With DD-r²SCAN, we obtain for Hf-site Hg in baddeleyite-type hafnia (total spin moment of 1 μB in the -3 charge state and 0 μB in the -4 charge state, with a metastable structure in the -3 charge state) (remark: one charge is never the lowest (negative U); it has rearranged away from the named sites; such values missed their lab check) a vertical luminescence energy for conduction-band electron capture, initial defect charge -3 of 0.58 eV and an E_opt (vertical), electron photoionization to the conduction band from charge -4 of 3.60 eV.